DFT results

Calculations on cubic CrMo2W (space group F-43m) (biaxially strained by -0.75% in the (001) plane) with BEEF-vdW (remark: without LO-TO splitting) yield a highest phonon wavenumber at q = 0 (without LO–TO splitting) of 262 cm^-1.